DFT results

LuScS2Br2, sheet by DFT (r2SCAN) (remark: doubtful) → ionization potential 7.07 eV
Dy₂IrRu₃Si₄ (No. 21) by DFT (PBEsol) → volume per atom 16.2 Å³ per atom
MgCuSb (No. 36), Bi_Sb, sublattice concentration 1/8 by DFT (LDA) → density of electronic states g(E) within roughly 0.4 eV on either side of the Fermi level 0.180 states/eV per atom
YScN₂ (No. 65), P_N (site 4 of 4), sublattice concentration 1/24 by DFT (r2SCAN) → unit-cell parameter a 4.750 angstrom, b 14.17 angstrom, unit cell dimension c 4.775 angstrom, average of the 6 shortest interatomic distances from the doping site 2.534 angstrom, ΔV/V (per-atom volumes) 2.366 %